Computed values

W diffusion along the (10-11)[1-210] symmetric tilt grain boundary in hcp Ru by r²SCAN (remark: this method missed its lab check) → E_seg relative to the most stable bulk Ru site (negative = bound) -0.21 eV
HfC (hafnium carbide) (Fm-3m, No. 225), Nb in solid solution, chemical-potential range limited by precipitation of the pure elements or by vacancies forming spontaneously, without other compounds as competing phases by optB86b-vdW on r2SCAN geometries (remark: the same calculation in r2SCAN missed its lab check) → Hf-rich equilibrium activation enthalpy of diffusion via V_Hf, with its most stable site as the zero of energy 14.28 eV, Q (V_Hf mechanism, equilibrium, C-rich, from the most stable site) 12.86 eV
clean wz-ZnO(10-10) surface, C atom (in C2H5Zn; bonded to 2 H, C and Zn) of the adsorbed product of the step ZnEt2 → ZnEt* + Et*, surface coverage 0.75 nm⁻² by PBEsol ΔSCF on r2SCAN+rVV10 geometries (remark: not checked against measurements; the product may have lower forms) → C 1s binding energy shift referenced to C bonded to 2 H, C and Zn in gaseous diethylzinc -0.25 eV
Ru24Ta36C40 as a non-crystalline solid, melted and then quenched by PBEsol (remark: some light atoms bonded to each other; one sample is partly crystalline; a learned potential made the glass) → D(E_F) 0.45 states/(eV atom)